r2SCAN+rVV10 run on Zn/O co-substituted wurtzite GaN (8.33% of cation sites Zn, 8.33% of anion sites O), stress-free, one quasi-random Ga44Zn4N44O4 cell finished: effective coordination number of Ga = 4.0, mean bond length of Ga = 1.940 Å, effective coordination number of Zn = 3.9, mean bond length of Zn = 2.008 Å, effective coordination number of N = 4.0, mean bond length of N = 1.940 Å
r2SCAN+rVV10 run on wurtzite GaN with Zn on 4.17% of the cation sites and O on 4.17% of the anion sites, stress-free, one quasi-random Ga46Zn2N46O2 cell finished: effective coordination number of Ga = 4.0, mean bond length of Ga = 1.942 Å, effective coordination number of Zn = 3.8, mean bond length of Zn = 2.005 Å, effective coordination number of N = 4.0, mean bond length of N = 1.942 Å
r2SCAN+rVV10 run on wurtzite GaN with O on 6.25% of the anion sites and compensating vacancies on 2.08% of the cation sites, stress-free, Ga47N45O3 cell finished: effective coordination number of Ga = 4.0, mean bond length of Ga = 1.939 Å, effective coordination number of N = 4.0, mean bond length of N = 1.941 Å, effective coordination number of O = 3.0, mean bond length of O = 1.897 Å
r2SCAN+rVV10 run on wurtzite GaN containing 25 at.% scandium relative to total cations, (0001) film at +3% biaxial strain, one quasi-random Ga36Sc12N48 cell finished: effective coordination number of Ga = 4.0, mean bond length of Ga = 1.979 Å, effective coordination number of Sc = 4.0, mean bond length of Sc = 2.107 Å, effective coordination number of N = 3.9, mean bond length of N = 2.004 Å
r2SCAN+rVV10 run on wurtzite Ga0.75Sc0.25N with La on 16.7% of the cation sites, stress-free, one quasi-random Ga28Sc12La8N48 cell finished: effective coordination number of Ga = 3.9, mean bond length of Ga = 1.975 Å, effective coordination number of La = 4.1, mean bond length of La = 2.353 Å, effective coordination number of Sc = 4.0, mean bond length of Sc = 2.106 Å
r2SCAN+rVV10 run on B1-phase GaN with In occupying 50% of cation sites, stress-free, one quasi-random Ga24In24N48 cell finished: effective coordination number of Ga = 4.8, mean bond length of Ga = 2.080 Å, effective coordination number of In = 5.8, mean bond length of In = 2.287 Å, effective coordination number of N = 5.0, mean bond length of N = 2.168 Å
r2SCAN+rVV10 run on (Mg, Hf)-codoped w-GaN with Mg on 4.17% and Hf on 4.17% of cation sites, stress-free, one quasi-random Ga44Mg2Hf2N48 cell finished: effective coordination number of Ga = 4.0, mean bond length of Ga = 1.947 Å, effective coordination number of Mg = 4.0, mean bond length of Mg = 2.044 Å, effective coordination number of Hf = 4.0, mean bond length of Hf = 2.036 Å
r2SCAN+rVV10 run on 8-formula-unit anatase TiO2 cell containing 4 Ga_Ti and 2 oxygen vacancies (V_O), lowest arrangement found, stress-free, space group P1 (remark: not checked against measurements; the anatase cell is probably only metastable; the anatase cell is partly reconstructed) finished: effective coordination number of Ga = 4.5, largest displacement of Ga from its ideal site = 1.45 Å, largest displacement of O from its ideal site = 1.38 Å
r2SCAN+rVV10 run on wurtzite Ga0.75Sc0.25N containing 12.5 at.% indium relative to total cations, stress-free, one quasi-random Ga30Sc12In6N48 cell finished: effective coordination number of Ga = 4.0, mean bond length of Ga = 1.960 Å, effective coordination number of In = 4.0, mean bond length of In = 2.130 Å, effective coordination number of Sc = 4.0, mean bond length of Sc = 2.083 Å
r2SCAN+rVV10 run on antipolar orthorhombic Pbca Hf0.5Zr0.5O2 with a gallium cation fraction of 12.5% and a compensating oxygen-vacancy concentration of 3.12% of O sites, stress-free, one quasi-random Hf14Zr14Ga4O62 cell finished: effective coordination number of Ga = 5.5, mean bond length of Ga = 2.005 Å, effective coordination number of Hf = 6.5, mean bond length of Hf = 2.116 Å, effective coordination number of Zr = 6.7, mean bond length of Zr = 2.144 Å
r2SCAN+rVV10 run on B1-phase GaN with Yb occupying 16.7% of cation sites, stress-free, one quasi-random Ga40Yb8N48 cell finished: effective coordination number of Ga = 5.6, mean bond length of Ga = 2.119 Å, effective coordination number of Yb = 5.9, mean bond length of Yb = 2.275 Å, effective coordination number of N = 5.6, mean bond length of N = 2.139 Å
r2SCAN+rVV10 run on wurtzite GaN containing 33.3 at.% scandium relative to total cations, (0001) film at 0% biaxial strain, one quasi-random Ga32Sc16N48 cell finished: effective coordination number of Ga = 4.0, mean bond length of Ga = 1.959 Å, effective coordination number of Sc = 4.0, mean bond length of Sc = 2.077 Å, effective coordination number of N = 3.9, mean bond length of N = 1.991 Å
r2SCAN+rVV10 run on (Ca, Hf)-codoped w-GaN with Ca on 8.33% and Hf on 8.33% of cation sites, (0001) film at +2% biaxial strain, one quasi-random Ga40Ca4Hf4N48 cell finished: effective coordination number of Ga = 3.9, mean bond length of Ga = 1.970 Å, effective coordination number of Ca = 4.0, mean bond length of Ca = 2.290 Å, effective coordination number of Hf = 4.1, mean bond length of Hf = 2.073 Å
r2SCAN+rVV10 run on antipolar orthorhombic Pbca Hf0.5Zr0.5O2 with a gallium cation fraction of 6.25% and a compensating oxygen-vacancy concentration of 1.56% of O sites, clamped to the polar phase's (111) plane at +1% biaxial strain, in its own lowest orientation, one quasi-random Hf15Zr15Ga2O63 cell finished: effective coordination number of Ga = 4.9, mean bond length of Ga = 1.973 Å, effective coordination number of Hf = 6.8, mean bond length of Hf = 2.139 Å, effective coordination number of Zr = 6.6, mean bond length of Zr = 2.147 Å
r2SCAN+rVV10 run on wurtzite GaN with Ge on 6.25% of the cation sites and compensating vacancies on 2.08% of the cation sites, stress-free, one quasi-random Ga44Ge3N48 cell finished: effective coordination number of Ga = 4.0, mean bond length of Ga = 1.941 Å, effective coordination number of Ge = 3.9, mean bond length of Ge = 1.868 Å, effective coordination number of N = 3.9, mean bond length of N = 1.936 Å
r2SCAN+rVV10 run on wurtzite GaN with B on 8.33% of the cation sites, (0001) film at -3% biaxial strain, one quasi-random Ga44B4N48 cell finished: effective coordination number of Ga = 4.0, mean bond length of Ga = 1.910 Å, effective coordination number of B = 3.8, mean bond length of B = 1.615 Å, effective coordination number of N = 3.7, mean bond length of N = 1.859 Å
r2SCAN+rVV10 run on B1-phase GaN with Sc occupying 41.7% of cation sites, stress-free, one quasi-random Ga28Sc20N48 cell finished: effective coordination number of Ga = 5.9, mean bond length of Ga = 2.143 Å, effective coordination number of Sc = 6.0, mean bond length of Sc = 2.199 Å, effective coordination number of N = 5.9, mean bond length of N = 2.164 Å
r2SCAN+rVV10 run on wurtzite GaN with Mg on 25% of the cation sites and Nb on 12.5% of the cation sites, stress-free, one quasi-random Ga30Mg12Nb6N48 cell finished: effective coordination number of Ga = 3.9, mean bond length of Ga = 1.951 Å, effective coordination number of Nb = 3.9, mean bond length of Nb = 1.951 Å, effective coordination number of Mg = 3.9, mean bond length of Mg = 2.048 Å
r2SCAN+rVV10 run on wurtzite Ga0.75Sc0.25N containing 4.17 at.% gadolinium relative to total cations, stress-free, one quasi-random Ga34Sc12Gd2N48 cell finished: effective coordination number of Ga = 4.0, mean bond length of Ga = 1.958 Å, effective coordination number of Sc = 4.0, mean bond length of Sc = 2.081 Å, effective coordination number of Gd = 4.0, mean bond length of Gd = 2.234 Å
r2SCAN+rVV10 run on wurtzite GaN with Zn on 16.7% of the cation sites and Ti on 16.7% of the cation sites, (0001) film at 0% biaxial strain, one quasi-random Ga32Zn8Ti8N48 cell finished: effective coordination number of Ga = 3.9, mean bond length of Ga = 1.944 Å, effective coordination number of Zn = 3.9, mean bond length of Zn = 2.022 Å, effective coordination number of Ti = 3.9, mean bond length of Ti = 1.925 Å
r2SCAN+rVV10 run on (Mg, O)-codoped zb-GaN (Mg on 4.17% of cation sites, O on 4.17% of anion sites), stress-free, one quasi-random Ga46Mg2N46O2 cell finished: effective coordination number of Ga = 4.0, mean bond length of Ga = 1.943 Å, effective coordination number of Mg = 4.0, mean bond length of Mg = 2.025 Å, effective coordination number of N = 4.0, mean bond length of N = 1.943 Å
r2SCAN+rVV10 run on GaN, layered hexagonal, buckling suppressed by constraint, Gd dopant on 16.7% of cation sites, stress-free, one quasi-random Ga40Gd8N48 cell finished: effective coordination number of Ga = 3.5, mean bond length of Ga = 1.959 Å, effective coordination number of Gd = 4.6, mean bond length of Gd = 2.268 Å, effective coordination number of N = 3.3, mean bond length of N = 1.980 Å
r2SCAN+rVV10 run on GaN, layered hexagonal, buckling suppressed by constraint, Sc dopant on 16.7% of cation sites, stress-free, one quasi-random Ga40Sc8N48 cell finished: effective coordination number of Ga = 3.8, mean bond length of Ga = 1.968 Å, effective coordination number of Sc = 4.6, mean bond length of Sc = 2.112 Å, effective coordination number of N = 3.8, mean bond length of N = 1.989 Å
r2SCAN+rVV10 run on rock salt GaN, stress-free finished: effective coordination number of Ga = 6.0, mean bond length of Ga = 2.105 Å, effective coordination number of N = 6.0, mean bond length of N = 2.105 Å